First-principles data

InSiTe₃, two-dimensional crystal, biaxial in-plane strain ε = +3%; DFT (PBEsol) (remark: doubtful: two programs disagree under PBEsol); electron effective mass m* 0.12 mₑ
Au₂SiSe₂S [Cmc2₁]; r²SCAN+rVV10; electron effective mass m* 0.58 mₑ
β-cristobalite SiO₂ [I4̄2d], biaxially strained by -2.4% in the (100) plane; HSE06 hybrid DFT; electron effective mass m* 0.54 mₑ [measured: SiO2 (amorphous): electron mass 0.5 m_e (film, tunnelling effective mass, thermally grown thin oxide, Fowler-Nordheim tunnelling)]
Al₄GaNP₄ [Imm2], uniaxially strained by +2% along [001]; DFT-LDA; electron effective mass m* 0.19 mₑ
LiLuTe₂ [R3̄m]; vdW-DF-cx; electron effective mass m* 0.37 mₑ
Mg₃Cd₄Se₇ [R3m]; DFT (PBEsol); electron effective mass m* 0.11 mₑ
NaLi₂AcBi₂ [P3̄m1]; DFT (PBEsol) (remark: doubtful: the gap is so narrow that the bands may be inverted); electron effective mass m* 0.33 mₑ
S [Cmcm], external pressure of 3 GPa; rev-vdW-DF2; electron effective mass m* 0.50 mₑ
Kr [P63/mmc]; HSE06+D3; electron effective mass m* 0.52 mₑ [measured: Kr (solid, Fm-3m): electron mass 0.5 m_e (from Wannier series of methyl iodide impurity, impurity absorption spectra)]
C6H18Cl4P2Si [P21/c]; r²SCAN+D3(BJ) (remark: doubtful); electron effective mass m* 2.44 mₑ
wurtzite AlN [P63mc], +3.38% shear strain between [11-20] and [1-100]; HSE06 hybrid DFT; electron effective mass m* 0.30 mₑ
HgAs₂ [Pna2₁], constrained to the ZnAs₂ lattice; TASK; electron effective mass m* 0.14 mₑ
RbBrF [I4/mmm], constrained to the RbClF lattice; DFT-LDA; electron effective mass m* 0.94 mₑ
α-CF₄ [C2/c]; HSE06+D3; electron effective mass m* 0.67 mₑ
CdZn5S4Te2 [R3]; vdW-DF-cx; electron effective mass m* 0.15 mₑ
ordered Ta₀.₅Nb₀.₅N [Imm2], biaxially strained by -3% in the (001) plane; vdW-DF2 (remark: doubtful: the gap is so narrow that the bands may be inverted); electron effective mass m* 0.44 mₑ
CBr₃F₃Ge [C2/m], external pressure of 1 GPa; HSE06+D3; electron effective mass m* 1.52 mₑ
BaB₂HfO₆ [R3̄]; HSE06 hybrid DFT; electron effective mass m* 1.17 mₑ
SrBaO4 [C2/m]; r2SCAN meta-GGA; electron effective mass m* 0.58 mₑ
La₂Y₂O₄I₃Br [I4mm]; rev-vdW-DF2; electron effective mass m* 0.88 mₑ
Cd₃Zn₃SeTe₅ [P3m1]; r2SCAN meta-GGA; electron effective mass m* 0.13 mₑ
MgSiO3 [P21/c], +3% biaxial strain in the (100) plane; EV93; electron effective mass m* 0.45 mₑ
VS₂H [R3m]; HSE06+D3(BJ); electron effective mass m* 0.76 mₑ
KBaAs [P6̄2m]; r2SCAN meta-GGA; electron effective mass m* 0.25 mₑ
C11H24Cl6Al2Te2 [P-1]; DFT-LDA (remark: doubtful); electron effective mass m* 4.56 mₑ
Rb₂InBr₄Cl [I4mm]; MVS; electron effective mass m* 0.60 mₑ
Bi₂WO₆ [Aea2]; DFT (PBEsol) (remark: doubtful); electron effective mass m* 1.34 mₑ
CdP2 [Pna21], at 2 GPa; vdW-DF-cx; electron effective mass m* 0.49 mₑ
ScGaMgO₄ [R3m]; DFT (PBEsol); electron effective mass m* 0.41 mₑ
LuAl2GaN4 [Cmmm]; DFT (PBEsol) (remark: doubtful); electron effective mass m* 0.34 mₑ
chalcopyrite CdSiAs₂ [I4̄2d], biaxially strained by -2.25% in the (100) plane; TASK; electron effective mass m* 0.25 mₑ
C16H16N2Se4 [P-1]; r²SCAN+D3(BJ) (remark: doubtful); electron effective mass m* 2.13 mₑ